Compound; Space group; System; Functional; Energy of formation [eV]
Zn2Mg2STe3; Pm; neutral Zn-site vacancy (VZn) (site 2 of 2), 32-atom cell, from the pure elements; r²SCAN; 3.10